| crystal | space group | case | functional | remark | result |
|---|---|---|---|---|---|
| Al(N(CH₃)₂)Cl₂* → AlCl₂* + N(CH₃)₂* over the Al/Ir-terminated IrAl (110) surface | - | - | optB88-vdW//rev-vdW-DF2 | the same calculation in rev-vdW-DF2 missed its lab check | forward barrier E_a,fwd, referenced to the adsorbed reactant 1.00 eV; transition-state energy referenced to the vapour-phase reactant -1.62 eV |
| gas-phase dissociative ionization e⁻ + WCp → W⁺ + Cp + 2 e⁻ | - | - | PBE0-D3(BJ)//ωB97X-D3(BJ) | not checked against measurements; a ground state's spin is unsure; a structure keeps a stray imaginary mode | minimum energy thermochemically required for the reaction at 0 K 11.13 eV |
| the (10-16) twin boundary in WC-type TaN | - | - | r2SCAN | not checked against measurements | work of separation into two free surfaces 4.74 J/m^2 |
| an isolated pair of neutral Ti and Ga atoms | - | lowest electronic state found, spin-unrestricted | scalar-relativistic LDA | unlike r2SCAN's | difference between the numbers of majority- and minority-spin electrons at 0.25 Å 1; difference between the numbers of majority- and minority-spin electrons at 0.3 Å 1; difference between the numbers of majority- and minority-spin electrons at 0.35 Å 1; difference between the numbers of majority- and minority-spin electrons at 1.8 Å 1 |
| AlAs₄In₃ | P4̄3m | Mo substituting for Al, an ordered alloy | DD-RSH-CAM | - | FWHM at 300 K of the luminescence from hole capture by a centre of charge 0 0.26 eV |
| hydroxylated (1̄11) face of monoclinic-phase HfO₂ bearing 2.3 terminal and 2.3 bridging OH groups per square nanometer | - | surface Hf atom (bonded to 6 O, and to O of the adsorbate; 1.8 Å below the adsorbate-free surface's top heavy atom; one of 2 alike) beside the adsorbed product of the step OH* + CF3COOH → O2CCF3* + H2O, coverage 0.76 per nm² | HSE06 ΔSCF on r²SCAN+rVV10 geometries | its lab check passed, but had no case like this; the product may have lower forms; less sure for a transition metal in a compound | XPS chemical shift of Hf 4f7/2 from the substrate component 0.14 eV |
| the gas-phase dissociative electron attachment e⁻ + Hf(MeCp)(NMe2)3 → Hf(MeCp)(NMe2)2⁻ + NMe2 | - | - | B2GP-PLYP-D3(BJ)//ωB97X-D3(BJ) | not checked against measurements | minimum energy thermochemically required for the reaction at 0 K 3.86 eV |
| isolated Mo adatom on Ru(0001) with 25% Sb in the top layer | - | - | RPBE | not checked against measurements; the added element's arrangement is assumed | minimum activation energy for surface diffusion by hopping 1.077 eV; E_a for exchange with a surface atom 0.904 eV |
| clean TiN(100) surface | - | C atom (in C3H5O2; bonded to 2 H and 2 C) of reacted EtCOOH (split into C3H5O2 (on Ti) and H (on Ti)), coverage 0.86 per nm² | r²SCAN on r²SCAN+rVV10 geometries | other products may be lower | ground-state Bader charge of C 0.08 e |
| isolated MgO(110) slab of 10 cation planes built from the B1 (Fm-3m) phase | - | 2×2 cell, with 1 × (O replaced by 2 F) on each face per 50 Å² cell | PBEsol on r²SCAN+rVV10 geometries | not checked against measurements | γ_surf (mean of both faces, relative to the crystal and free HF and H2O at 0 K) 1.28 J/m^2; energy relative to the bulk rock salt (Fm-3m) phase and free HF and H2O at 0 K 198.2 meV per cation; reaction energy ΔE_r of the pristine film with HF, releasing H₂O, per O replaced by 2 F (negative if favourable) -3.354 eV; vacuum-level difference ΔE_vac between the two sides (absolute value) 0.00 eV |
| W | Im3̄m | in biaxial tension in (110), equal strains in the plane, free along its normal | RPBE | - | in-plane Cauchy stress (σ_1 + σ_2)/2 under 0.8% biaxial strain 4.03 GPa; in-plane Cauchy stress (σ_1 + σ_2)/2 under 2% biaxial strain 9.41 GPa; in-plane Cauchy stress (σ_1 + σ_2)/2 under 4% biaxial strain 16.7 GPa; in-plane Cauchy stress (σ_1 + σ_2)/2 under 6% biaxial strain 22.2 GPa; in-plane Cauchy stress (σ_1 + σ_2)/2 under 8% biaxial strain 25.8 GPa |
| amorphous SiO2 with 4.1 OH per nm² | - | tetrakis(dimethylamido)hafnium adsorbed on a full inhibitor layer of acetic acid (bound by AcOH + OH* → C2H3O2* + H2O; 3.4 per nm²), 1.45 nm² cell | HSE06-D3(BJ)//r²SCAN+rVV10 | not checked against measurements; one patch of a glass that a learned potential made; the slab has a lower form | molecular adsorption energy (negative if bound) -0.97 eV |